Simulation summary

formula, case, functional, remark, diagonal component of the surface stress tensor along the 5.16 Å cell edge (tension positive) [N/m], "surface stress ⊥ 5.16 Å cell edge (+ tensile, − compressive) [N/m]", magnitude of the shear component of the surface stress along the 5.16 Å axis [N/m]
a free-standing (100) film of 8 cation layers cut from tetragonal (P42/nmc) HfO2, "indexed on a 3.6 × 3.6 × 5.2 Å cell, with 1 × (3 O replaced by 2 N) on each face per 37 Å² cell", r2SCAN+rVV10, not checked against measurements; it may have no barrier to the lower form; only metastable, -2.27, 4.37, 0.07
a free-standing (010) film of 6 cation layers cut from polar orthorhombic (Pca21) ZrO2, "polar axis c, at +1.5% biaxial strain, bare", r2SCAN+rVV10, not checked against measurements; it may have no barrier to the lower form; only metastable, -2.55, 1.03, 0.01